Ba2Au3AgGa4 in P-4m2, neutral Ga-on-Au antisite (5-fold site), 30-atom cell by HSE06 → near-Fermi-level density of states (DOS, window half-width ≈ 0.4 eV) 0.438 states/eV per atom
PdNb2Se6 in C2/m, Sb substituting for Se (site 2 of 3), 1 in 30 by rVV10 → near-Fermi-level density of states (DOS, window half-width ≈ 0.4 eV) 0.294 states/eV per atom